Computed values

* NbMo (Cmmm), biaxial ε$_∥$ = -1%, (001) plane: GGA-PBE density of states N(E) averaged over approximately E$_F$ ± 0.2 eV 0.626 states/eV per atom, average v$_F$ 7.594 10⁵ m/s, energy difference ΔE with respect to the unstrained lattice 3.252 meV atom⁻¹, average in-plane stress (tensile positive) -3.107 GPa
* NiAs-type MoN (P63/mmc): r²SCAN density of states N(E) averaged over approximately E$_F$ ± 0.2 eV 0.445 states/eV per atom, average v$_F$ 7.277 10⁵ m/s
* W$_2$MoSi$_6$ (C2/m): r2SCAN+SOC density of states N(E) averaged over approximately E$_F$ ± 0.2 eV 0.071 states/eV per atom
* B2 AuZn (Pm$\bar{3}$m): GGA-PBEsol density of states N(E) averaged over approximately E$_F$ ± 0.2 eV 0.233 states/eV per atom, average v$_F$ 15.22 10⁵ m/s
* FeB-type TiSi (Pnma), +0.8% uniaxial strain along [010]: r²SCAN density of states N(E) averaged over approximately E$_F$ ± 0.2 eV 0.274 states/eV per atom, energy difference ΔE with respect to the unstrained lattice 0.576 meV atom⁻¹, uniaxial stress (tension positive) 1.811 GPa
* HfZrSe3Te, sheet, +1% biaxial strain in its plane: GGA-PBE (remark: doubtful) density of states N(E) averaged over approximately E$_F$ ± 0.2 eV 0.091 states/eV per atom
* TaWS4 (P-6m2), -2% biaxial strain in the (0001) plane: rev-vdW-DF2 density of states N(E) averaged over approximately E$_F$ ± 0.2 eV 0.389 states/eV per atom, energy difference ΔE with respect to the unstrained lattice 13.75 meV atom⁻¹, average in-plane stress (tensile positive) -6.042 GPa
* TaWSSe$_3$ (P3m1): rev-vdW-DF2 density of states N(E) averaged over approximately E$_F$ ± 0.2 eV 0.434 states/eV per atom
* tetragonal KLaMoO4 (I4mm, tetragonal): GGA-PBEsol density of states N(E) averaged over approximately E$_F$ ± 0.2 eV 0.342 states/eV per atom, spin polarization near E$_F$ 26.07 %, largest local magnetic moment (spin contribution) 0.650 μB
* VSe2, sheet, +3% uniaxial strain along a shortest lattice vector, other dimensions held: GGA-PBEsol density of states N(E) averaged over approximately E$_F$ ± 0.2 eV 0.513 states/eV per atom, spin polarization near E$_F$ -4.46 %, largest local magnetic moment (spin contribution) 0.767 μB, energy difference ΔE with respect to the unstrained lattice 5.556 meV atom⁻¹, uniaxial stress (tension positive) 2.096 N/m
* CuPb$_4$P$_3$ (P$\bar{6}$m2), pressure: 1 GPa: GGA-PBE density of states N(E) averaged over approximately E$_F$ ± 0.2 eV 0.543 states/eV per atom
* rutile niobium(IV) oxide (P4$_2$/mnm): GGA-PBEsol density of states N(E) averaged over approximately E$_F$ ± 0.2 eV 0.504 states/eV per atom, isotropic shear modulus μ (Hill approximation) 98.55 GPa, modulus of elasticity (Hill average) 261.8 GPa, C11 338.5 GPa, C12 257.8 GPa, C13 184.6 GPa [expt.: NbO2 (tetragonal, I41/a): shear modulus = 97.19 GPa (296 K, Hill average from single-crystal constants, ultrasonic pulse)]